First-principles data

Within DFT-PBEsol, InAl2As3 (P3m1) (lattice parameters set to InAl2Sb3 values) is found to have a polycrystalline shear modulus in the Voigt-Reuss-Hill approximation of 25.40 GPa, an aggregate Young's modulus Y (VRH) of 51.82 GPa, a c11 of 52.77 GPa, a c12 of 2.01 GPa, a c13 of -1.21 GPa and a c33 of 57.23 GPa.
Within DFT-PBEsol, CdHgZnTe3 (P3m1) is found to have a ΔEf of -0.29 eV per atom.
Within PET-OMAD-S+D3(BJ) (machine-learned potential), LiScF4 (R-3m) (at 2.5 GPa) is found to have an average volume per atom of 10.4 Å³ per atom.
Within DFT (r2SCAN), ferroelectric CsH2PO4 (-2.4% (001) biaxial strain, out-of-plane dimension fixed) is found to have a static dielectric constant ε0 of 5.5. When unstrained CsH2PO4 (P21/m) is measured, the static permittivity is 6.15 (285 K, at 9.5 GHz).
PbCdF4 (R-3m) was studied in SevenNet-0 (machine-learned potential), where its average volume per atom equals 15.7 Å³ per atom.
Within HSE06@PBE, Pb6SeTe5 (C2/m) (-1.2% biaxial strain in the (100) plane) is found to have a calculated band gap Eg of 0.84 eV.
Pd2LiBi (Pm-3m) was studied in SevenNet-0 (machine-learned potential), where its average volume per atom equals 17.6 Å³ per atom.
Within WC, Ga3PSb2 (Imm2) (-3.6% biaxial strain in the (010) plane, other dimensions held) is found to have an E(ε) − E(0) of 34.91 meV per atom and a mean in-plane stress σ∥ (positive = tensile) of -6.399 GPa.
SnSi3O8 (P2/m) was studied in DFT (r2SCAN), where its transverse sound velocity vt of the polycrystalline aggregate equals 5.779 km/s and its ΘD (elastic) equals 925.1 K.
Within GW (G0W0@PBE), LiOH (P4/nmm) (+1.5% axial strain in the [100] direction) is found to have a calculated band gap Eg of 7.45 eV.
Within DFT-PBEsol, Al7P3As2Sb2 (R3m) (remark: without LO-TO splitting) is found to have a highest phonon wavenumber at q = 0 (without LO–TO splitting) of 449 cm^-1.
Within DFT-PBE, SnGe3O8 (Pmmm) is found to have a unit cell dimension a of 2.995 Å, a cell length b of 6.460 Å, a cell length c of 6.509 Å, a calculated density of 6.127 g cm⁻³, a mean NN distance of 1.927 Å and a minimum first-shell distance around Ge of 1.881 Å.
hcp Zn (P63/mmc) (-1% axial strain in the [0001] direction) was studied in DFT-PBEsol, where its average DOS within approximately ±0.2 eV of the Fermi level equals 0.178 states/eV per atom, its mean carrier speed at the Fermi energy equals 14.62 10⁵ m/s, its E(ε) − E(0) equals 0.834 meV per atom and its stress along the uniaxial loading direction (positive for tension) equals -1.449 GPa.
A sheet of WMoS4 was studied in vdW-DF-cx, where its calculated minimum direct band gap equals 1.827 eV.
GeSiO4 (P21) (+1% biaxial strain in the (001) plane) was studied in DFT (LDA), where its reciprocal of the direction-averaged inverse hole effective mass equals 2.507 m_0, its E(ε) − E(0) equals 0.064 meV per atom and its mean in-plane stress σ∥ (positive = tensile) equals 0.462 GPa.
A two-dimensional (2D) nanosheet of W2MoS6 (under an in-plane biaxial strain of -0.5%) was studied in DFT-PBE, where its ionization energy equals 5.82 eV.
Within PBE+D3(BJ), Hf3ZrS7Se (Cm) (remark: doubtful) is found to have an electron band mass of 0.50 m_0.
La3FeAl2O9 (P4/mmm) (biaxially strained by -1% in the (001) plane) was studied in DFT-PBEsol, where its calculated band gap Eg equals 0.00 eV.
Within PET-OMat-S (machine-learned potential), SiGe5N8 (Pm) (+1.5% uniaxial strain along [001], other dimensions held) (remark: without LO-TO splitting) is found to have a highest phonon wavenumber at q = 0 (without LO–TO splitting) of 893 cm^-1.
Within r²SCAN+rVV10, HfSn2SiO8 (Cmm2) (uniaxially strained by -2.25% along [010], zero transverse strain) is found to have a reciprocal of the direction-averaged inverse hole effective mass of 1.644 m_0.
TeSe (I4/mmm) was studied in DFT-PBEsol, where its calculated density equals 6.535 g cm⁻³, its mean NN distance equals 2.943 Å, its unit cell dimension a equals 8.447 Å and its cell length c equals 5.885 Å.
A sheet of HfZrBi2Br2 was studied in vdW-DF-cx, where its average DOS within approximately ±0.2 eV of the Fermi level equals 0.518 states/eV per atom.
Within PBE+D3, NaI (Fm-3m) is found to have an ε∞ (isotropic average) of 3.430, an orientationally averaged refractive index in the long-wavelength limit of 1.852 and a birefringence (ne − no) of 0.000. In the lab, it shows an electronic permittivity of 2.91 (NaCl structure, square of refractive index) and a refractive index of 1.7745 (at 589 nm, 298 K).
TaNb2W4Al (P4/mmm) (biaxially strained by +1.2% in the (110) plane) was studied in DFT (r2SCAN), where its strain perpendicular to the (110) plane equals -1.274 %.